Calculated properties

crystal  space group  case  functional  remark  result
Ti2CoCu  P21/m  (010) surface, 7.5 Å film  EAM (force field)  -  surface energy σ 1.77 J/m^2
LaLuSc2Al4O12  C2/m  -  hybrid DFT (HSE06)  doubtful: the k-points may have missed a band edge, or a crossing of bands  calculated band gap 5.30 eV
ordered Mg0.5Zn0.5Se  P3m1  -  PET-OMat-S+D3(BJ) (machine-learned potential)  without LO-TO splitting  highest phonon wavenumber at q = 0 (without LO–TO splitting) 297 cm⁻¹
ordered Hf0.75Zr0.25S0.75Se1.25  P3m1  Bi_Hf (site 3 of 3), sublattice concentration 1/9  PBE+D3(BJ)  doubtful  total spin moment ms of the cell 0.068 Bohr magnetons; largest local spin magnetic moment μ_spin 0.008 Bohr magnetons
LiBi8InTe14  P2/m  -  DFT (LDA)  -  V/N 31.5 Å³ per atom
PtAsCu6  Fm-3m  -  DFT (r2SCAN)  -  density of electronic states g(E) within roughly 0.4 eV on either side of the Fermi level 0.317 states/eV per atom
ordered MgSn0.5Si0.5N2  Pc  -  DFT (r2SCAN)  -  unit cell dimension a 5.237 Å; b-axis length 6.725 Å; c-axis length 5.543 Å
KSn2AsBr2  P-6m2  neutral As-on-Br antisite, 24-atom cell  hybrid DFT (HSE06)  -  calculated max. energy gap near EF 0.240 eV
ordered MgSn0.5Ge0.5O3  R3  -  DFT (PBEsol)  doubtful: it includes the strain energy of another functional's geometry  mixing enthalpy with respect to R32 MgGeO3 and R32 MgSnO3 -1.052 meV per atom
In4GaAlN6  P3m1  -  GFN1-xTB (tight binding)  -  Voigt–Reuss–Hill shear modulus 32.19 GPa; Young's modulus (Voigt–Reuss–Hill average) 85.39 GPa; c11 126.4 GPa; c12 59.10 GPa; c13 55.18 GPa; c33 147.0 GPa
RuCoPtNi (110)  P4mm  5.6 Å thick film  DFT (PBEsol)  -  E_vac − EF 5.17 eV
NaMo3Se3 (0001)  P63/m  11.2 Å thick film  DFT (r2SCAN)  doubtful: it includes the strain energy of another functional's geometry  surface energy σ 1.01 J/m^2